- V4AuAl3 [Immm]: r²SCAN formation energy from the elements -0.24 eV per atom
- C11H15Cl2NO2 [P2_1, No. 4]: r2SCAN+rVV10 shear modulus μ 4.7 GPa, tensile modulus 12.3 GPa, negative ratio of transverse to axial strain 0.33, density 1.45 g/cm3, bulk modulus under hydrostatic loading 10.6 GPa, universal elastic anisotropy (AU) 1.3
- C7H7AgO3S [P21/c]: r2SCAN+rVV10 formation energy from the elements -0.30 eV per atom
- K3NaHf2Se6 [C2/m, No. 12]: r2SCAN+rVV10 electron effective mass m* 0.98 m₀
- V6AuGa [C2/m, No. 12]: r²SCAN ρ × λ (worst axis) 22.5 ×10⁻¹⁶ Ω m², transport spin polarization 5 %
- AgBiSn2S4 [P2/m, No. 10]: r²SCAN average Bader charge of Ag 0.47 e, average Bader charge of Bi 1.27 e, average Bader charge of Sn 1.09 e, average Bader charge of S -0.98 e
- Fe2MoO4 [C2/m]: r2SCAN+U calculated band gap Eg 1.39 eV
- NaBiMoO4(SO4) [I-4]: r²SCAN m*_DOS (electrons) 1.6 m₀, effective DOS Nc (T = 300 K) 5e+19 cm⁻³, energy offset of the second conduction band from the first 0.43 eV, mh* 1.6 m₀, effective hole mass for density of states calculations 3.9 m₀, effective density of states in the valence band at room temperature 2e+20 cm⁻³
- Y2W2O9 [P2_1/c, No. 14]: r²SCAN bulk modulus 138 GPa
- TlMn2SnO6 [P1, No. 1]: r2SCAN+U formation energy from the elements -1.69 eV per atom
- CsNa3PbO4 [P-1, No. 2]: r²SCAN effective hole mass 24° away from the [1−10] direction 15 m₀, effective hole mass 8° away from the [110] direction 22 m₀, hole effective mass at 9° from the normal to the ab plane 28 m₀
- ScTaRu [I4/mmm, No. 139]: r²SCAN real relative permittivity (n² − k²) at 633 nm 6.5, imaginary part of the dielectric constant at a wavelength of 633 nm 25